K3Sc3TiS8 (No. 166)
functional: DFT-r2SCAN
formation energy: -1.9 eV per atom

Y3Mg2AgAu2In (No. 38)
functional: DFT-r2SCAN
formation energy: -0.7 eV per atom

Pa2ZnAl3 (No. 194)
functional: DFT-r2SCAN
formation energy: -0.3 eV per atom

YPt6Sn (No. 123)
functional: DFT-r2SCAN
formation energy: -0.7 eV per atom